Simulation summary

Compound  Case  Theory  Remark  Ionisation energy (vertical) [eV]  AIE [eV]  AEA [eV]  Anion vertical electron detachment energy (VEDE) [eV]
gaseous GaH2(SMe)  name: dihydrido(methanethiolato)gallium  PBE0-D3(BJ)//ωB97X-D3(BJ)  not checked against measurements  9.20  8.77  0.42  1.24